Calculated properties

HSE06+D3 run on TeAsI (C2/m) finished: minimum Te–neighbor distance d_min = 2.630 Å